DFT results

compound; functional; remark; adsorption energy from the free atom (negative if bound) [eV]
a single Cu adatom on Al(111) under 1.5% of biaxial tension; RPBE; the same calculation in r2SCAN+rVV10 missed its lab check on metal adatoms; -2.513
lead adatom on copper (100); RPBE; the same calculation in r2SCAN+rVV10 missed its lab check on metal adatoms; -2.861
fluorine adatom on ruthenium (10-10); r2SCAN+rVV10; "not checked against measurements; the slab's magnetism may be an artefact"; -4.417